Computed values

MgPtAs (space group F-43m), (110) surface, 12.8 Å film by DFT-LDA => workfunction 4.19 eV
Ca2RuRhO6(1 1 0) (space group C2/m), 11.9 Å film by BEEF-vdW (remark: doubtful) => workfunction 5.02 eV
YZrCu2Ga2(11-20) (space group P-6m2), 4.2 Å film by DFT (PBEsol) => workfunction 4.10 eV
BaSbAs(0 1 0) (space group P2_1/m), 8.5 Å film by HISS (remark: doubtful) => workfunction 3.59 eV
CoCu2Al3(11-20) (space group P3m1), 5.4 Å film by r²SCAN+rVV10 => workfunction 4.32 eV
Sn3CuO4 (space group Amm2), 2D slab, 1 layer by rVV10 (remark: doubtful) => workfunction 4.67 eV
FePdSb4(0 0 1) (space group P2_1/c), 12.8 Å film by hybrid DFT (HSE06) => workfunction 4.24 eV
Pt4GaSn(1 0 1) (space group P4/mmm), 13.7 Å film by DFT (PBEsol) => workfunction 4.55 eV
PtPdTe3Se (space group P3m1), 2D slab, 3 layers by DFT (r2SCAN) (remark: doubtful) => workfunction 5.44 eV
ScTa2Ru (space group Immm), (010) surface, 4.5 Å film by DFT (r2SCAN) => workfunction 4.09 eV
ZrTi6Sb6(10-11) (space group P6/mmm), 12.9 Å film by vdW-DF2 => workfunction 4.37 eV
Mn2Zr2CGe2(1 0 0) (space group I4/mmm), 3.8 Å film by DFT (r2SCAN) => workfunction 3.73 eV
LaScSe2(11-20) (space group R-3m), 15.9 Å film by DFT (r2SCAN) => workfunction 2.62 eV
Co3B(1 0 0) (space group Pnma), 10.2 Å film by hybrid DFT (HSE06) => workfunction 4.15 eV
YCoGe2(0 0 1) (space group Cmcm), 8.2 Å film by hybrid DFT (HSE06) => workfunction 4.40 eV
Hf4GaSnN2(11-20) (space group P-6m2), 4.8 Å film by DFT (r2SCAN) => workfunction 3.47 eV
AgCu9(1 0 1) (space group P4/m), 12.2 Å film by DFT (r2SCAN) => workfunction 4.37 eV
FePd2Ni6 (space group C2/m), (100) surface, 10.2 Å film by hybrid DFT (HSE06) (remark: doubtful: the run may have ended in a false, metastable or unconverged electronic or spin state) => workfunction 4.21 eV
Sc4AgZn2Al(10-10) (space group R-3m), 6.8 Å film by DFT-LDA => workfunction 3.61 eV
MgLaCuZn (space group F-43m), (110) surface, 12.2 Å film by DFT-LDA => workfunction 3.17 eV
TiNb2Mo4Al(10-10) (space group R-3m), 5.2 Å film by DFT (r2SCAN) => workfunction 3.85 eV
BaSrAl2(1 0 0) (space group Cmcm), 9.0 Å film by DFT (PBEsol) => workfunction 2.97 eV
V3Ga2(1 0 0) (space group P4/mbm), 13.0 Å film by DFT (PBEsol) => workfunction 4.46 eV
TaPd2, (001) film, about 12 Å thick, with Ni for the outermost Pd by TM => workfunction 5.22 eV